First-principles data

Crystal & Symmetry & Functional & Remark & Result \\
\hline
Bi2O2Te & #139 & r²SCAN+rVV10 & - & calculated lowest direct bandgap 1.46 eV \\
CsPrCdTe3 & #63 & HSE06 & 4f levels left out & calculated lowest direct bandgap 2.27 eV \\
LiSi2N3 & Cmc21 & HSE06 & - & calculated lowest direct bandgap 6.99 eV; ρ 3.01 g/cm^3; decomposition energy (negative if stable) -106 meV/atom \\
Eu3Si6O9N4 & #143 & HSE06 & - & calculated lowest direct bandgap 2.44 eV \\